DFT results

r2SCAN+rVV10 gives the etch step (*O)SiF3 + HF(g) → *OH + SiF4(g) (HF breaking the last Si-O back bond; once the site has reacted with 2 HF) on hydroxylated α-quartz SiO2(10-10) with 7.6 vicinal silanols nm⁻² (1.31 nm² surface cell) an O–H distance of the newly created bond at the product geometry of 0.97 Å.